DFT results

Task: estimate the r2SCAN+rVV10 result for one Ar atom in amorphous SiOC (9 at.% C, no H, modeled as Si42C10O64) (at one cell's lowest site, centred 3.4 Å from the nearest atom of the undisturbed glass, closest contact Ar to O 3.41 Å, at rest) (remark: the glass is a bond-switching model).
Answer: Bader charge of Ar 0.00 e, largest displacement of an atom of the glass 0.01 Å and strain energy of the glass 0.00 eV

Q: What does HSE06 on r2SCAN geometries give for an O atom (bonded to 2 In and 1 Ga; 3.60 Å from the defect) at interstitial H (charge +1; as a hydroxyl; nearest metals Ga at 2.4 Å, In at 2.6 Å, In at 2.6 Å, Zn at 2.7 Å and In at 2.8 Å) in In-Ga-Zn oxide (amorphous, 3:1:2 metal atomic ratio) (remark: such values missed their lab check; a learned potential made the glass)?
A: The quadrupole coupling C_Q of ¹⁷O is 5.87 MHz.

Q: What does HSE06 on r2SCAN geometries give for an In atom (neighbours O at 2.13, 2.13, 2.18, 2.21 and 2.21 Å; H at 2.44 Å; nearest metal Zn at 3.13 Å; 1.96 Å from the defect) at an O vacancy holding one H (charge 0; as H on metal; the missing O was bonded to 3 In and 1 Ga; nearest metals Ga at 1.7 Å, In at 2.0 Å, In at 2.3 Å, In at 2.5 Å and Ga at 3.4 Å) in amorphous InGaZnO4 (remark: not checked against measurements; a learned potential made the glass; this method's Ga and In couplings were 30 to 70% too small in two measured radicals; the isotropic part lacks core polarization; this form is never the stable one in HSE06)?
A: The isotropic ¹¹⁵In hyperfine coupling is 268 MHz, the principal ¹¹⁵In hyperfine value (smallest in size) is 262 MHz, the principal ¹¹⁵In hyperfine value (middle in size) is 263 MHz and the principal ¹¹⁵In hyperfine value (largest in size) is 279 MHz.

Task: estimate the r2SCAN ΔSCF result for zirconium-site antimony in m-ZrO2 (charge -1, atom: O with 2 Zr at 2.08 to 2.11 Å and 1 Sb at 2.09 Å, 2.1 Å from the defect) (remark: such values missed their lab check).
Answer: core-level O 1s binding-energy shift (relative to the same site in the perfect crystal) 0.01 eV, core-level O 1s binding-energy shift (relative to the mean over O's sites in the perfect crystal) -0.22 eV, initial-state part of the O 1s shift (relative to the same site in the perfect crystal) 0.10 eV and final-state (screening) part of the O 1s shift (relative to the same site in the perfect crystal) -0.09 eV

Q: What does PBEsol ΔSCF on r2SCAN geometries give for an Al atom (bonded to 7 Ti at 2.68 to 2.92 Å and 1 Hf at 2.75 Å; 3.8 Å from the defect's centre; 0.3 Å into the electrode from the electrode's outer plane) at Si on Hf's site (3.2 Å into the amorphous HfO2 from the electrode's outer plane) in a stack of amorphous HfO2 layer between (001)-oriented Ti3AlC electrodes (remark: atoms' shifts narrowly missed their lab check; one small model of the interface; the stack's own moments are left out)?
A: The core-level Al 2p binding energy (from the Fermi level, calibrated to one measured line) is 71.90 eV.

Q: What does r2SCAN-D4//ωB97X-D3(BJ) give for the gas-phase dissociation ZnEt(OiPr) → Zn(OiPr) + C2H5 (remark: not checked against measurements)?
A: The bond dissociation energy at 0 K is 2.71 eV.

Q: What does HSE06 ΔSCF on r2SCAN geometries give for interstitial H in cubic Sc2O3 (space group Ia-3) (charge -1, atom: Sc with 6 O at 2.03 to 2.13 Å, 4.1 Å from the defect) (remark: such values missed their lab check, which had only other elements)?
A: The core-level Sc 2p binding-energy shift (relative to the same site in the perfect crystal) is -0.37 eV and the core-level Sc 2p binding-energy shift (relative to the mean over Sc's sites in the perfect crystal) is -0.28 eV.

Task: estimate the HSE06 hybrid DFT result for an adsorbed Ge adatom on a free-standing single puckered layer of GeSe (remark: an unsure charge correction; a charge is only barely stable; such values missed their lab check).
Answer: transition level above valence band (-1/-2) 1.87 eV, transition level below conduction band (-1/-2) 0.04 eV and transition level relative to the vacuum level (-1/-2) -3.24 eV

Q: What does r2SCAN on r2SCAN+rVV10 geometries give for an N atom (in C6H18HfN3; bonded to 2 C and Hf, and to Ru of the surface) of the adsorbed product of the step Hf(NMe2)4 → Hf(NMe2)3* + NMe2* on Ru(0001)-(2×2) with 0.25 ML of O in hcp sites (coverage 0.99 per nm²) (remark: the product may have lower forms)?
A: The Bader charge of N (ground state) is -1.21 e, the Bader charge of N (with the core hole, counting its charge) is -1.18 e and the adsorbate's gain of Bader electrons with the core hole (which overstates the charge transfer) is 0.59.

Q: What does PBE0-D3(BJ)/SMD//B3LYP-D4 give for the aqueous-phase attack of H2O on the oxide of SiGe (modeled by the SiF3-OGe(OH)3 cluster) with rupture of the Si–O bond (3 further explicit waters, in pure water, associative path) (remark: this method missed its lab check)?
A: The Gibbs energy of the reactant complex relative to the separated reactants (25 °C) is 4.2 kJ/mol, the Gibbs energy of the first transition state relative to the separated reactants (Si-O forms, 25 °C) is 21.3 kJ/mol, the Gibbs energy of the first intermediate relative to the separated reactants (adduct, 25 °C) is 7.6 kJ/mol, the Gibbs energy of the second transition state relative to the separated reactants (H transfer, 25 °C) is 14.5 kJ/mol, the Gibbs energy of the second intermediate relative to the separated reactants (adduct, 25 °C) is 2.0 kJ/mol and the Gibbs energy of the third transition state relative to the separated reactants (H transfer, 25 °C) is 16.6 kJ/mol.

Task: estimate the harmonic transition-state theory on r2SCAN+rVV10//rev-vdW-DF2 result for the reaction H2O* + F* → HF* + OH* on Mo(110) precovered with 10.7 F per nm² (1.12 nm² cell) (remark: the same calculation in rev-vdW-DF2 missed its lab check on clean surfaces' barriers; the layer rearranges into a higher form than its reference, and a lower one may exist; the layer has a lower arrangement that the search missed).
Answer: log10 of the forward rate constant in s⁻¹ (200 °C, per site at unit coverages) 5.9, log10 of the forward rate constant in s⁻¹ (300 °C, per site at unit coverages) 7.5 and log10 of the forward rate constant in s⁻¹ (400 °C, per site at unit coverages) 8.6

Task: estimate the DFT-LDA result for wz-GaN:Zn,Ta with 4.17% Zn and 2.08% Ta as percentages of all cation sites (stress-free, one quasi-random Ga45Zn2TaN48 cell) (remark: the same calculation in r2SCAN+rVV10 missed its lab check).
Answer: optical permittivity perpendicular to c 5.80 and optical permittivity along c 6.02

Q: What does r2SCAN + Boltzmann transport with electron-phonon scattering give for Ta2Co (space group I4/mcm) (remark: this method missed its lab check)?
A: The phonon-limited resistivity at 295 K (along a) is 46.5 μΩ cm, the phonon-limited resistivity at 295 K (along c) is 49.2 μΩ cm, the phonon-limited resistivity at 295 K (from the conductivity's mean over directions) is 47.4 μΩ cm and the electron mean free path at 295 K, as ρλ over the phonon-limited resistivity is 2.61 nm.

Q: What does PBEsol + transition-state theory with r2SCAN vibrations give for a calcium vacancy defect in Al2 Ca1 (space group Fd-3m) (remark: the same calculation in r2SCAN missed its lab check on diffusion in compounds)?
A: The log10 of the defect's own diffusion coefficient in cm²/s at 300 °C is -7.8.

Task: estimate the r2SCAN+rVV10 result for AlHMe2 adsorbed on hydroxylated anatase TiO2(001), with 4.7 terminal OH per nm² (coverage 0.78 per nm², intact) (remark: the real surface's reconstruction is left out; at best metastable, as a reacted form is lower in r2SCAN+rVV10).
Answer: net Bader charge on the adsorbate 0.22 e and vacuum level shift on adsorption -0.16 eV

Task: estimate the r2SCAN meta-GGA result for a Zn atom (bonded to 5 O; 2.86 Å from the defect) at interstitial H (charge +1; as a hydroxyl; nearest metals Ga at 2.4 Å, Zn at 2.6 Å, In at 2.6 Å, Ga at 2.7 Å and Zn at 2.9 Å) in In-Ga-Zn oxide (amorphous, 1:3:2 metal atomic ratio) (remark: not checked against measurements; a learned potential made the glass; without the cell's charged background, about 0.2 eV higher per unit of positive charge; with the core hole its sign may differ).
Answer: initial-state Zn 1s binding-energy shift (relative to its element's mean in the defect-free film) -0.02 eV and initial-state Zn 1s binding-energy shift (relative to the same atom without the defect) 0.04 eV